DFT-PBEsol gives FePt2Ni2 [Imm2] a DOS within ~0.2 eV of EF of 1.138 states/eV per atom, a spin polarization near the Fermi level of -54.88 % and a highest spin magnetic moment among all atomic sites of 2.863 Bohr magnetons. r2SCAN+rVV10 predicts that sulfur [Pm-3m] has a DOS within ~0.2 eV of EF of 0.434 states/eV per atom and an average Fermi velocity of 15.41 10⁵ m/s. DFT-PBEsol predicts that an isolated sheet of MoReS4 has a DOS within ~0.2 eV of EF of 0.501 states/eV per atom. vdW-DF-C09 predicts that 2H-NbSe2 [P63/mmc] has a DOS within ~0.2 eV of EF of 0.985 states/eV per atom, a shear modulus (VRH average) of 21.95 GPa, a Hill Young's modulus EH of 57.34 GPa, an elastic stiffness constant C11 of 146.4 GPa, an elastic stiffness constant C12 of 51.48 GPa and an elastic stiffness constant C13 of 13.47 GPa. When NbSe2 (P63/mmc) is measured, the C11 is 106 GPa, the C12 is 14 GPa and the C13 is 31 GPa. DFT (r2SCAN) gives NbWS2Se2 [P3m1] ((0001) in-plane biaxial strain of +2%) a DOS within ~0.2 eV of EF of 0.468 states/eV per atom. r2SCAN+rVV10 predicts that AgCu2Al [F-43m] has a DOS within ~0.2 eV of EF of 0.254 states/eV per atom and an average Fermi velocity of 12.90 10⁵ m/s. DFT (r2SCAN) gives B27 titanium monosilicide ((001) in-plane biaxial strain of +3%) a DOS within ~0.2 eV of EF of 0.280 states/eV per atom. PBE+D3(BJ) predicts that InLiO [P4/mmm] (+1.6% biaxial strain parallel to (110), zero out-of-plane strain) has a DOS within ~0.2 eV of EF of 0.144 states/eV per atom. DFT-PBEsol gives L10 AgAu [P4/mmm] a DOS within ~0.2 eV of EF of 0.280 states/eV per atom and an average Fermi velocity of 12.33 10⁵ m/s. DFT-PBEsol gives Hf4TaC5 [R-3m] a DOS within ~0.2 eV of EF of 0.212 states/eV per atom. DFT-PBE predicts that Zn2Ga2C3 [R3m] has a DOS within ~0.2 eV of EF of 0.478 states/eV per atom. DFT-PBE gives Ce3Sn [Pm-3m] a DOS within ~0.2 eV of EF of 2.970 states/eV per atom, an average Fermi velocity of 1.474 10⁵ m/s, a spin polarization near the Fermi level of 38.40 % and a highest spin magnetic moment among all atomic sites of 0.814 Bohr magnetons. DFT (LDA) predicts that Mg6SnP [Amm2] (remark: doubtful) has a DOS within ~0.2 eV of EF of 0.328 states/eV per atom. DFT (r2SCAN) gives PtPd3Ge2Si2 [Pm] a DOS within ~0.2 eV of EF of 0.235 states/eV per atom. DFT-PBEsol predicts that BiVAs2Cl2 [P-6m2] has a DOS within ~0.2 eV of EF of 0.797 states/eV per atom, a spin polarization near the Fermi level of 58.27 % and a highest spin magnetic moment among all atomic sites of 0.817 Bohr magnetons. DFT-PBE predicts that TaVS8 [P422] has a DOS within ~0.2 eV of EF of 0.320 states/eV per atom. DFT-PBEsol predicts that PtNiGeSi [Pm] has a DOS within ~0.2 eV of EF of 0.260 states/eV per atom. DFT-PBEsol gives CaIn2Sn [P4/mmm] (constrained to the CaSnPb2 lattice) a DOS within ~0.2 eV of EF of 0.529 states/eV per atom. DFT-PBE gives ordered W0.25Mo0.75 [R-3m] a DOS within ~0.2 eV of EF of 0.570 states/eV per atom and an average Fermi velocity of 7.550 10⁵ m/s. DFT (r2SCAN) gives BaSb2 [P21/m] (+3% biaxial strain parallel to (001), zero out-of-plane strain) a DOS within ~0.2 eV of EF of 0.130 states/eV per atom, a strain energy of 16.18 meV/atom and a mean in-plane stress (negative in compression) of 2.215 GPa. DFT-PBE gives ordered Ta0.5Nb0.5N [Pmm2] (P = 15 GPa) a DOS within ~0.2 eV of EF of 0.069 states/eV per atom. DFT-PBEsol predicts that Ti2SiPb [P-6m2] (-1.5% biaxial strain in the (0001) plane) has a DOS within ~0.2 eV of EF of 0.794 states/eV per atom, a strain energy of 3.722 meV/atom and a mean in-plane stress (negative in compression) of -1.536 GPa. PBE+D3(BJ) predicts that 1T-tantalum diselenide ((0001) in-plane biaxial strain of -2.25%) has a DOS within ~0.2 eV of EF of 0.448 states/eV per atom, an average Fermi velocity of 6.390 10⁵ m/s, a strain energy of 12.03 meV/atom and a mean in-plane stress (negative in compression) of -4.051 GPa. DFT (r2SCAN) gives ordered In0.5Ga0.5Bi [P4/mmm] a DOS within ~0.2 eV of EF of 0.493 states/eV per atom and an average Fermi velocity of 10.15 10⁵ m/s.